Simulation summary

HSE06 on r2SCAN geometries run on Ga₂O₃ in the amorphous phase, Ga atom (neighbours O at 1.85, 1.88, 1.91, 1.97 and 2.02 Å; nearest metal Ga at 2.84 Å; 5.26 Å from the defect) at an O vacancy (charge +1; the missing O was bonded to 3 Ga; nearest metals Ga at 1.8 Å, Ga at 2.1 Å, Ga at 3.0 Å, Ga at 3.2 Å and Ga at 3.3 Å) (remark: not checked against measurements; a learned potential made the glass; this method's Ga and In couplings were 30 to 70% too small in two measured radicals; the isotropic part lacks core polarization; this form is never the stable one in HSE06) finished: A_iso(⁶⁹Ga) = 25.8 MHz, ⁶⁹Ga hyperfine tensor eigenvalue closest to zero = 24.3 MHz, ⁶⁹Ga hyperfine coupling Ayy (intermediate-magnitude principal value) = 24.3 MHz, largest-magnitude principal component of the gallium-69 hyperfine interaction = 28.9 MHz
HSE06 on r2SCAN geometries run on amorphous InGaZnO4 of low density (5.53 g/cm³), Ga atom (neighbours O at 1.84, 1.85 and 1.86 Å; H at 1.62 Å; nearest metal Zn at 2.97 Å; 1.62 Å from the defect) at an O vacancy holding one H (charge 0; as H on metal; the missing O was bonded to 2 In and 1 Ga; nearest metals In at 1.9 Å, Ga at 2.0 Å, In at 2.2 Å, Zn at 3.9 Å and Zn at 3.9 Å) (remark: not checked against measurements; a learned potential made the glass; this method's Ga and In couplings were 30 to 70% too small in two measured radicals; the isotropic part lacks core polarization; this form is never the stable one in HSE06) finished: A_iso(⁶⁹Ga) = 172 MHz, ⁶⁹Ga hyperfine tensor eigenvalue closest to zero = 156 MHz, ⁶⁹Ga hyperfine coupling Ayy (intermediate-magnitude principal value) = 157 MHz, largest-magnitude principal component of the gallium-69 hyperfine interaction = 202 MHz